First-principles data

indium solute at the Σ5 (310)[001] coincidence-site-lattice symmetric tilt boundary in bcc molybdenum, solute swapped for a Mo atom 1.2 Å from the plane of the boundary, one per 0.78 nm² of boundary area; DFT (r2SCAN) (remark: this method missed its lab check); E_seg vs. substitutional solute in bulk Mo (E_seg < 0: segregation favored) -0.41 eV